Ir4PdV5 in P4/mmm, no. 123 by PET-MAD-S 1.6 (machine-learned potential) -> incompressibility 232 GPa